Computed values

- GaN(0001) with a ZrMo2 overlayer: r²SCAN with HSE06 band edges (remark: this method failed its lab check) Φ_Bn 2.04 eV, Φ_Bp 1.11 eV